At the r2SCAN level, LiInNb$_3$Cl$_9$ (space group P-1, triclinic) shows a d$_{NN}$(Li–Cl) of 2.36 Å, a d$_{NN}$(Nb–Cl) of 2.45 Å and a d$_{NN}$(In–Cl) of 3.19 Å.
At the r2SCAN level, TiTaSi2Sb2 (space group P4mm) shows a shortest Si–Si bond length of 2.57 Å, a d$_{NN}$(Ti–Si) of 2.67 Å, a d$_{NN}$(Ta–Si) of 2.68 Å, a d$_{NN}$(Ti–Sb) of 2.80 Å and a d$_{NN}$(Ta–Sb) of 2.85 Å.
According to r2SCAN+rVV10, CsInP$_2$S$_7$ (space group C2, monoclinic) has a d$_{NN}$(P–S) of 2.02 Å, a d$_{NN}$(In–S) of 2.60 Å and a d$_{NN}$(Cs–S) of 3.53 Å.
At the r2SCAN+rVV10 level, TlIn$_2$Br$_3$ (space group P2$_1$/m, monoclinic) shows a d$_{NN}$(In–Br) of 2.90 Å and a d$_{NN}$(Tl–Br) of 3.18 Å.
According to r2SCAN, Ru3Zn (space group P-6m2) has a shortest Ru–Ru bond length of 2.59 Å and a d$_{NN}$(Ru–Zn) of 2.70 Å.
According to r2SCAN+U+rVV10, CsAgCrCl$_6$ (space group C2, monoclinic) has a d$_{NN}$(Cr–Cl) of 2.31 Å, a d$_{NN}$(Ag–Cl) of 2.48 Å and a d$_{NN}$(Cs–Cl) of 3.41 Å.
At the r2SCAN level, HfFe3Co8Ga4 (space group R-3m) shows a d$_{NN}$(Co–Ga) of 2.44 Å, a d$_{NN}$(Fe–Co) of 2.44 Å and a d$_{NN}$(Hf–Co) of 2.53 Å.
According to r2SCAN+rVV10, Ba$_2$Au$_5$Sb$_3$ (space group Ibam, orthorhombic) has a d$_{NN}$(Au–Sb) of 2.67 Å and a d$_{NN}$(Ba–Au) of 3.56 Å.
According to r2SCAN+rVV10, K$_3$NaPa$_2$Se$_6$ (space group C2/m, monoclinic) has a d$_{NN}$(Pa–Se) of 2.71 Å, a d$_{NN}$(Na–Se) of 3.03 Å and a d$_{NN}$(K–Se) of 3.23 Å.
At the r2SCAN level, Sr$_2$PtZn$_4$Ge$_3$ (space group P-4m2, tetragonal) shows a d$_{NN}$(Zn–Ge) of 2.51 Å, a d$_{NN}$(Pt–Zn) of 2.55 Å and a d$_{NN}$(Sr–Zn) of 3.31 Å.
According to r2SCAN, Ba3Pt2Ag4 (space group C2/m) has a d$_{NN}$(Pt–Ag) of 2.72 Å, a d$_{NN}$(Ba–Pt) of 3.34 Å and a d$_{NN}$(Ba–Ag) of 3.39 Å.
According to r2SCAN, Ba$_3$Al$_{11}$ (space group Immm, orthorhombic) has a shortest Al–Al bond length of 2.71 Å and a d$_{NN}$(Ba–Al) of 3.37 Å.
At the r2SCAN level, Sc$_6$RuAs$_2$ (space group P-62m, hexagonal) shows a d$_{NN}$(Sc–Ru) of 2.65 Å and a d$_{NN}$(Sc–As) of 2.82 Å.
At the r2SCAN+rVV10 level, K$_2$SrThSe$_4$ (space group P2/m, monoclinic) shows a d$_{NN}$(Th–Se) of 2.89 Å, a d$_{NN}$(Sr–Se) of 3.09 Å and a d$_{NN}$(K–Se) of 3.24 Å.
According to r2SCAN+rVV10, GdBiI$_6$ (space group C2, monoclinic) has a d$_{NN}$(Gd–I) of 3.05 Å and a d$_{NN}$(Bi–I) of 3.08 Å.
According to r2SCAN+U, NiCoGaO$_4$ (space group P4$_1$22, tetragonal) has a d$_{NN}$(Ga–O) of 1.86 Å, a d$_{NN}$(Co–O) of 1.92 Å and a d$_{NN}$(Ni–O) of 2.03 Å.
According to r2SCAN, Mg$_3$ZrFe$_8$ (space group R3m, rhombohedral) has a shortest Fe–Fe bond length of 2.47 Å, a d$_{NN}$(Mg–Fe) of 2.88 Å and a d$_{NN}$(Zr–Fe) of 2.91 Å.
According to r2SCAN, NiPdCuAu (space group I-4m2) has a d$_{NN}$(Ni–Au) of 2.65 Å, a d$_{NN}$(Ni–Pd) of 2.65 Å and a d$_{NN}$(Pd–Cu) of 2.65 Å.
At the r2SCAN level, In$_2$GaSn$_3$ (space group Cmmm, orthorhombic) shows a d$_{NN}$(Ga–Sn) of 2.92 Å and a d$_{NN}$(In–Sn) of 3.27 Å.
According to r2SCAN, CoNiP (space group F-43m, cubic) has a d$_{NN}$(Co–P) of 2.24 Å and a d$_{NN}$(Ni–P) of 2.24 Å.
According to r2SCAN, LaScMoO$_6$ (space group P312, trigonal) has a d$_{NN}$(Mo–O) of 1.92 Å, a d$_{NN}$(Sc–O) of 2.08 Å and a d$_{NN}$(La–O) of 2.45 Å.
According to r2SCAN+U, SrPuO$_2$(SeO$_3$)$_2$ (space group P-1, triclinic) has a d$_{NN}$(Se–O) of 1.67 Å, a d$_{NN}$(Pu–O) of 1.74 Å and a d$_{NN}$(Sr–O) of 2.45 Å.
According to r2SCAN, MgIr5Al4 (space group P4/mmm) has a d$_{NN}$(Ir–Al) of 2.53 Å and a d$_{NN}$(Mg–Ir) of 2.68 Å.
According to r2SCAN+rVV10, RbAcSiTe$_4$ (space group P2$_1$/m, monoclinic) has a d$_{NN}$(Si–Te) of 2.49 Å, a d$_{NN}$(Ac–Te) of 3.33 Å and a d$_{NN}$(Rb–Te) of 3.70 Å.
At the r2SCAN+U+rVV10 level, FeTlO2Br2 (space group Pmm2, orthorhombic) shows a d$_{NN}$(Fe–O) of 2.00 Å, a d$_{NN}$(Tl–O) of 2.14 Å, a d$_{NN}$(Fe–Br) of 2.57 Å and a d$_{NN}$(Tl–Br) of 2.70 Å.
At the r2SCAN+rVV10 level, BaSrAuAs (space group F-43m, cubic) shows a d$_{NN}$(Ba–As) of 3.36 Å, a d$_{NN}$(Ba–Au) of 3.36 Å and a d$_{NN}$(Sr–Au) of 3.36 Å.
At the r2SCAN level, SrNi$_5$Zn$_7$ (space group Imm2, orthorhombic) shows a d$_{NN}$(Ni–Zn) of 2.45 Å, a shortest Ni–Ni bond length of 2.48 Å and a d$_{NN}$(Sr–Zn) of 2.87 Å.
At the r2SCAN+rVV10 level, C$_{12}$H$_8$Br$_2$HgN$_4$ (space group P-1, triclinic) shows a d$_{NN}$(C–H) of 1.08 Å, a d$_{NN}$(C–N) of 1.16 Å, a shortest C–C bond length of 1.38 Å and a d$_{NN}$(Hg–Br) of 2.48 Å.
According to r2SCAN, BaTmNpO6 (space group P-31c) has a d$_{NN}$(Np–O) of 2.02 Å, a d$_{NN}$(Tm–O) of 2.21 Å and a d$_{NN}$(Ba–O) of 2.73 Å.
According to r2SCAN, PdPt$_2$Sn$_4$ (space group C2/m, monoclinic) has a d$_{NN}$(Pt–Sn) of 2.69 Å and a d$_{NN}$(Pd–Sn) of 2.72 Å.
According to r2SCAN, K2Co3Se4 (space group Fmmm) has a d$_{NN}$(Co–Se) of 2.32 Å and a d$_{NN}$(K–Se) of 3.44 Å.
At the r2SCAN level, CaCu$_4$Sn$_2$ (space group I4/mcm, tetragonal) shows a shortest Cu–Cu bond length of 2.52 Å, a d$_{NN}$(Cu–Sn) of 2.61 Å and a d$_{NN}$(Ca–Cu) of 3.19 Å.